{"compound": "WC-type molybdenum monocarbide", "system": "pressure: 6 GPa", "method": "RPBE", "density of electronic states g(E) within roughly 0.2 eV on either side of the Fermi level [states/eV per atom]": 0.216, "average vF [10⁵ m/s]": 5.551}
{"compound": "InAl4P2As3", "space_group": "R3m", "system": "+1% uniaxial strain along [0001]", "method": "PBE+D3(BJ)", "hole effective mass (harmonic mean over directions) [m₀]": 0.272}
{"compound": "AuGa₃", "space_group": "Fm-3m, no. 225", "method": "r2SCAN+SOC", "remark": "doubtful: it includes the strain energy of another functional's geometry", "total-energy difference E − E_Amm2 [meV atom⁻¹]": 85.98}
{"compound": "ordered P₂S₁.₅Se₁.₅", "space_group": "Cm, no. 8", "system": "+1.2% (001) biaxial strain", "method": "PBE+D3(BJ)", "average volume per atom [Å^3/atom]": 20.2}
{"compound": "L10 NiFe", "space_group": "P4/mmm", "system": "+2% biaxial strain in the (001) plane", "method": "EAM (force field)", "frequency of the lowest Γ-point optical mode (negative values denote imaginary frequencies) [cm^-1]": 398.1}
{"compound": "AlBN2", "space_group": "P-6m2", "method": "PBE+D3(BJ)", "lattice constant a [Å]": 2.870, "c lattice constant [Å]": 20.71, "ρ_calc [g/cm^3]": 2.219, "mean nearest-neighbour distance [Å]": 1.657}
{"compound": "BaAl₂ZrO₆", "space_group": "P4/mmm, no. 123", "method": "AM05", "average volume per atom [Å^3/atom]": 10.5}
{"compound": "α-quartz silicon dioxide", "space_group": "P3₂21, no. 154", "method": "WC", "remark": "doubtful: it includes the strain energy of another functional's geometry", "total-energy difference E − E_Cc [meV atom⁻¹]": 2.80}